Calculations on Ag4Zr [I4/m] with HISS yield a density of states within about 0.4 eV of the Fermi level of 0.331 states/eV per atom.

Calculations on Ca2N6SrZr3 [C2/m] with DFT-HSE06 yield a formation energy of -1.5 eV/atom.

Calculations on AlAs6In5 [P3m1] (-1.5% [1-100] uniaxial strain) with DFT-HSE06 yield a volume of 27 Å³/atom.

With DFT-r2SCAN, we obtain for ordered Cd0.8Zn0.2S [I-4m2] a hole mass (harmonic mean over directions) of 0.373 m_e.